[r²SCAN] Sc4GeSe2 [Cmcm], (130) surface: WF = 3.5 eV